Computed values

Task: estimate the r2SCAN+SOC result for PbGeSi8 [No. 160].
Answer: electronic density of states near the Fermi level (within about 0.2 eV) 0.092 states/eV per atom

Task: estimate the GGA-PBEsol result for Sc2MnRu2Sn intermetallic [No. 164] (remark: without LO-TO splitting).
Answer: highest phonon wavenumber at q = 0 (without LO–TO splitting) 257 1/cm

Q: What does GGA-PBEsol give for ordered PbS0.75Te0.25 [No. 12]?
A: The E_f is -0.49 eV per atom.

Q: What does r²SCAN give for Ti4Ru intermetallic [No. 87]?
A: The lowest Γ-point phonon frequency excluding acoustic modes (imaginary reported as negative) is 110.7 1/cm.